Computed values

2H-TaS$_{2}$ (P6$_{3}$/mmc, No. 194), freestanding sheet, 1 layer; GGA-PBE (remark: doubtful: it includes the strain energy of another functional's geometry); formation energy -1.1 eV per atom